First-principles data

TiC [Fm-3m], (311) surface, 15.7 Å slab, relaxed in the 1×1 cell, cut between atomic planes 0.65 Å apart, with C outermost on one side and Ti on the other, on the side cut with Ti outermost, for the C atom 1.72 Å below the outermost atom | r2SCAN (remark: may depend on the slab's thickness; r2SCAN probably overstates the clean faces' magnetism) | outward displacement from the bulk site: 0.07 Å | lateral displacement from the bulk site: 0.01 Å | Bader charge: -1.90 e | shortest C-Ti distance: 2.011 Å | atomic magnetic moment: 0.02 μB
p(2×2)-O/Ir(111) (0.25 ML, fcc hollow), surface Ir atom (bonded to 9 Ir, and to C and Al of the adsorbate; 1.0 Å below the adsorbate-free surface's top heavy atom) beside reacted AlEt3 (split into C4H10Al (on Ir and O) and C2H5 (on O)), surface coverage 0.98 nm⁻² | r2SCAN on r2SCAN+rVV10 geometries (remark: other products may be lower) | Bader charge of Ir (ground state): -0.14 e | Bader charge of Ir (with the core hole, counting its charge): -0.27 e
monoclinic zirconia [P21/c], Pt_Zr, in the q = -2 charge state | r2SCAN | Bader charge of Zr (one atom 3.1 Å from the defect's centre): 2.64 e | Bader charge of O (one atom 3.2 Å from the defect's centre): -1.30 e | Bader charge of Zr (mean over 4 atoms 3.6 Å from the defect's centre): 2.65 e | Bader charge of O (one atom 3.6 Å from the defect's centre): -1.36 e | Bader charge of Zr (one atom 4.1 Å from the defect's centre): 2.63 e | Bader charge of Zr (one atom 4.2 Å from the defect's centre): 2.67 e
an O vacancy near the interface of Si4O5N2 on Si(001), 0.3 Å into the amorphous Si4O5N2 from interface 1, total charge 0, reaction: Si-Si + H2 → Si-H + H-Si | HISS (remark: one path at one site in one model; not checked against measurements) | energy of the initial state relative to the neutral site alone and H2 in the gas: 0.55 eV | energy of the transition state relative to the neutral site alone and H2 in the gas: 2.05 eV | energy of the final state relative to the neutral site alone and H2 in the gas: -0.49 eV
amorphous Al2O3 bearing 7.2 fluorine atoms per square nanometer, surface Al atom (bonded to 2 F and O, and to 2 F of the adsorbate; 0.9 Å below the adsorbate-free surface's top heavy atom) beside reacted NF3 (split into NO (with O from the slab, with no bond to the surface) and 3 × F (on Al)), surface coverage 0.90 nm⁻² | HSE06 ΔSCF on r2SCAN+rVV10 geometries (remark: its lab check passed, but had no case like this; one small patch, and a learned potential made the glass; the surface is metastable, as it has a lower form; other products may be lower) | core-level Al 2p3/2 binding-energy shift (relative to the substrate's own line): 0.85 eV
InGaZnO4 (amorphous, low density, 5.53 g/cm³), O atom (bonded to 1 In, 2 Ga and 1 Zn; 3.66 Å from the defect) at an O vacancy (charge 0; the missing O was bonded to 1 Ga and 3 Zn; nearest metals Zn at 1.7 Å, Ga at 1.8 Å, Zn at 2.2 Å, Zn at 3.3 Å and Zn at 3.5 Å) | LAK on r2SCAN geometries (remark: such values missed their lab check; a learned potential made the glass) | quadrupole coupling C_Q of ¹⁷O: -2.67 MHz
the aqueous reaction HF + GeH2(GeH3)2 → GeH2F(GeH3) + GeH4, undissociated molecules at 1 mol/L in pure water, no explicit solvent | PBE0-D3(BJ)/SMD//B3LYP-D4 (remark: checked against only a few measurements; the continuum hydrates HF too weakly) | Gibbs energy of reaction at 25 °C: -11.1 kJ/mol
gaseous WCl5(NHMe)⁺, doublet, cation of: pentachloro(methylamido)tungsten | ωB97X-D3(BJ) (remark: the ion is at best metastable) | highest Hirshfeld spin population on one Cl atom: 0.03 | Hirshfeld spin population on the methylamido ligand: 0.92
wet chemical oxidation of the Si-Si bond of Si(OH)3-SiH3 (Si cluster model) with aqueous H2O2, explicit solvation by 6 extra waters, 1 molar etchant, oxidation in more than one elementary step | PBE0-D3(BJ)/SMD//B3LYP-D4 (remark: this method missed its lab check; the change with temperature is unreliable) | log10 of the Eyring rate per bond in s⁻¹ (80 °C, 1 mol/L of etchant): -0.8
the gas-phase dissociation GeMeI3 → GeI3 + CH3 | CCSD(T)//ωB97X-D3(BJ) (remark: not checked against measurements) | bond dissociation energy at 0 K: 3.01 eV
the gas-phase dissociative ionization e⁻ + SnCl3(OH) → SnCl2(OH) + Cl⁺ + 2 e⁻ | B2GP-PLYP-D3(BJ)//ωB97X-D3(BJ) (remark: not checked against measurements) | thermochemical threshold energy at 0 K: 16.43 eV
Al(CH3)ClI adsorbed on Al-terminated Al3Ta(110) | r2SCAN+rVV10//rev-vdW-DF2 (remark: the same calculation in rev-vdW-DF2 missed its lab check) | adsorption energy (negative if bound): -2.23 eV | formation energy (against Al(s), CH4(g), HCl(g), HI(g) and H2(g)): -3.66 eV
bare W(110), reaction MoO2(acac)2 → MoO2(acac)* + acac* (MoO2(acac)2 = bis(acetylacetonato)dioxomolybdenum), 1.48 nm² cell | optB88-vdW//r2SCAN+rVV10 (remark: r2SCAN+rVV10 missed its lab check on barriers; a higher saddle may lie on the way; other bonds change too; the adsorbed molecule has a nearly broken bond) | activation barrier (from the adsorbed state): 0.44 eV
oxygen vacancy near the Al2O3/Al0.25Ga0.75N(0001) interface, 2.7 Å deep in a-Al2O3 on Ga-face Al0.25Ga0.75N (0001), interface 1, 4 Al neighbours | HISS (remark: one site in one model; one charge is only metastable; not converged with the cell's size; a lower structure may be missing; the same calculation in HSE06 missed its lab check) | transition level above valence band of Al0.25Ga0.75N (+2/+1): 4.85 eV
Bi adatom on free-standing graphene with a divacancy, at its adsorption site | r2SCAN+rVV10 (remark: this method missed its lab check) | distance from the sheet's mid-plane: 1.32 Å
adsorbed S atom on suspended single-layer penta-PdS2 | r2SCAN+rVV10 | most stable charge with Fermi level in mid gap: 0.00 e
gas-phase reaction GeCpMe3 → GeMe3 + Cp | a collision-limit estimate on ωB97M(2)//PBE0-D3(BJ) (remark: not checked against measurements) | log10 of an upper bound on the high-pressure rate constant in s⁻¹ (200 °C): -11.5 | log10 of an upper bound on the high-pressure rate constant in s⁻¹ (300 °C): -6.0 | log10 of an upper bound on the high-pressure rate constant in s⁻¹ (400 °C): -2.2
amorphous Si2N2O with 1.7 NH2, 3.4 OH and 3.4 NH per nm², etch step (*NH)2(*O)Si(OH) + HF(g) → (*NH)2(*O)SiF + H2O(g) (HF replacing OH), at the Si that starts bonded to O at 1.62, O at 1.66, N at 1.70 and N at 1.73 Å, whose 1.62 Å bond breaks, 1.18 nm² cell | r2SCAN+rVV10 (remark: not checked against measurements; its edge-sharing tetrahedra may be unusually reactive; one patch of a glass that a learned potential made; one site of one small amorphous model; the surface is metastable, as it has a lower form) | reaction energy (from the separated reactants to the separated products): -0.28 eV | reaction energy (from the separated reactants to the adsorbed products, before desorption): -0.73 eV | desorption energy of the gaseous product: 0.45 eV
rhodium silicide [Pnma], anti-site disordering, degree of long-range order η = 0.76, 1 for perfect order, 0 for a random alloy | LDA on PBEsol geometries (remark: the lattice partly rebuilt itself on relaxing; a cell changed shape, which a film might not allow) | density of states at the Fermi level: 0.38 states/(eV atom) | energy above the perfect crystal: 0.226 eV/atom
wurtzite-phase GaN in which arsenic occupies 8.33% of the anion positions, Ga48N44As4 cell at its equilibrium lattice parameters | r2SCAN+rVV10 (remark: not checked against measurements) | longitudinal sound speed along c at open circuit: 7.79 km/s
CH3Cl/NiAl(110) with mixed Al/Ni termination | detailed balance with unit sticking on rev-vdW-DF2 (remark: this method missed its lab check on binding energies) | log10 of the desorption rate constant in s⁻¹ (200 °C): 11.6 | log10 of the desorption rate constant in s⁻¹ (300 °C): 12.0 | log10 of the desorption rate constant in s⁻¹ (400 °C): 12.2
Os [P63/mmc], free-standing 0.69 nm thick (11-20) film, 5 atomic layers, 300 K, current along [1-100] | r2SCAN (remark: not checked against measurements) | ballistic conductance per width (Fermi level shifted by -0.2 eV): 6.62 G₀/nm | ballistic conductance per width (Fermi level shifted by -0.1 eV): 7.79 G₀/nm | ballistic conductance per width (Fermi level shifted by +0.1 eV): 8.03 G₀/nm | ballistic conductance per width (Fermi level shifted by +0.2 eV): 7.36 G₀/nm
surface reaction CH3O(a) → HCHO(a) + H(a) on the Si termination of HfSi(210) (unit cell axes b < c < a) | r2SCAN+rVV10//rev-vdW-DF2 (remark: the same calculation in rev-vdW-DF2 missed its lab check) | activation barrier from the adsorbed reactant: 1.48 eV
Ti-Pt compound Ti3Pt5 [Ibam], at the r2SCAN equilibrium geometry, lattice constants ordered a < c < b | r2SCAN | product ρλ of resistivity and mean free path (constant mean free path, along a): 16.6 ×10⁻¹⁶ Ω m² | product ρλ of resistivity and mean free path (constant mean free path, along b): 27.5 ×10⁻¹⁶ Ω m² | product ρλ of resistivity and mean free path (constant mean free path, along c): 20.6 ×10⁻¹⁶ Ω m² | product ρλ of resistivity and mean free path (constant mean free path, from the conductivity's mean over directions): 20.7 ×10⁻¹⁶ Ω m²